Calculated properties

EuIrSn2 [Cmcm, orthorhombic], (001) facet, film 15.0 angstroms in thickness; HSE; density of states within about 0.2 eV of the Fermi energy: 0.388 states/eV per atom; spin polarisation of the electronic states near the Fermi level: 8.17 %; maximum local spin moment: 6.939 μ_B
Cu2SnS3 [Imm2, orthorhombic], (010) facet, film 17.1 angstroms in thickness; LDA; density of states within about 0.2 eV of the Fermi energy: 0.047 states/eV per atom
ZrPd2Cu, (100) surface slab, thickness ≈ 8 Å, indexed as {110} in the underlying tetragonal cell, Ag substituted for the outermost Cu; HSE; density of states within about 0.2 eV of the Fermi energy: 0.700 states/eV per atom
CaScAu4, (110) film, about 10 Å thick, with Ag for the outermost Au; vdW-DF; density of states within about 0.2 eV of the Fermi energy: 0.620 states/eV per atom
Mn2Fe3Al4 [P-3m1, trigonal]; PBEsol+SOC; density of states within about 0.2 eV of the Fermi energy: 0.883 states/eV per atom; maximum local spin moment: 1.694 μ_B; largest orbital moment magnitude on any atom: 0.037 μ_B
MgYGe [I4/mmm, tetragonal]; HSEsol; density of states within about 0.2 eV of the Fermi energy: 0.281 states/eV per atom
NbW, (111) surface slab, thickness ≈ 7 Å, Mo substituted for the outermost Nb; HSE; density of states within about 0.2 eV of the Fermi energy: 0.590 states/eV per atom
ZrIr4Sn6 [I-42m, tetragonal], (001) facet, film 14.4 angstroms in thickness; r²SCAN; density of states within about 0.2 eV of the Fermi energy: 0.462 states/eV per atom
CoPd3 [P4/mmm], (110) surface, 3.8 Å film; GGA-PBEsol; density of states within about 0.2 eV of the Fermi energy: 1.460 states/eV per atom; maximum local spin moment: 2.144 μ_B
TiPd8 [I4/mmm, tetragonal]; HSE; density of states within about 0.2 eV of the Fermi energy: 0.568 states/eV per atom
YScPd2Ga2 [P-3m1, trigonal]; LDA; density of states within about 0.2 eV of the Fermi energy: 0.600 states/eV per atom
Y6In2N [Fm-3m], (111) surface, 22.1 Å film; r2SCAN+D3(BJ)-ATM; density of states within about 0.2 eV of the Fermi energy: 0.881 states/eV per atom
ordered Hf1.5Zr0.5Co [Pmc21, orthorhombic], (110) facet, film 11.4 angstroms in thickness; HSE; density of states within about 0.2 eV of the Fermi energy: 0.518 states/eV per atom
Ru2CoNiAl4 [I4/mmm, tetragonal], (100) facet, film 6.2 angstroms in thickness; GGA-PBEsol; density of states within about 0.2 eV of the Fermi energy: 0.843 states/eV per atom
MgLa2 [Cmcm], (001) surface, 14.3 Å film; HSE (remark: doubtful: the cells may differ in a second way, such as a distortion that only some of them made, so their differences needn't come from the stated change); density of states within about 0.2 eV of the Fermi energy: 0.892 states/eV per atom
MoPt [Pmma], (110) surface, 7.0 Å film; LDA; density of states within about 0.2 eV of the Fermi energy: 1.106 states/eV per atom
RhCo3 [P63/mmc, hexagonal]; HSE03 (remark: doubtful: the cells may be in different spin or electronic states, so their differences needn't come from the stated change); density of states within about 0.2 eV of the Fermi energy: 0.577 states/eV per atom; spin polarisation of the electronic states near the Fermi level: -58.89 %; maximum local spin moment: 2.147 μ_B
Sn4BiTe5 [I4/m, tetragonal]; r²SCAN; density of states within about 0.2 eV of the Fermi energy: 0.447 states/eV per atom
Y5PtZn4 [P4/mmm, tetragonal], (110) facet, film 5.0 angstroms in thickness; r2SCAN+SOC; density of states within about 0.2 eV of the Fermi energy: 1.161 states/eV per atom
Ti4TaRu5 [P4/mmm, tetragonal], (110) facet, film 8.7 angstroms in thickness; vdW-DF3-opt2; density of states within about 0.2 eV of the Fermi energy: 0.716 states/eV per atom
Tc2P3 [C2/m, monoclinic], (100) facet, film 20.4 angstroms in thickness; HSE; density of states within about 0.2 eV of the Fermi energy: 0.258 states/eV per atom
BaAg2Ge2, (100) film, about 9 Å thick, with Cu for the outermost Ag; r²SCAN; density of states within about 0.2 eV of the Fermi energy: 0.430 states/eV per atom
BaMgSnAs2 [Cmc21, orthorhombic], (100) facet, film 6.8 angstroms in thickness; GGA-PBEsol; density of states within about 0.2 eV of the Fermi energy: 0.287 states/eV per atom
Co2Si [Pnma], (110) surface, 8.8 Å film; LDA; density of states within about 0.2 eV of the Fermi energy: 1.180 states/eV per atom; spin polarisation of the electronic states near the Fermi level: -35.65 %; maximum local spin moment: 0.974 μ_B